DFT results

VBr2I [Cmcm, orthorhombic], selenium-on-bromine substitution (Se_Br), site fraction 1/16 by r2SCAN+D3(BJ) => average distance from the dopant site to its 2 nearest neighbors 2.378 Å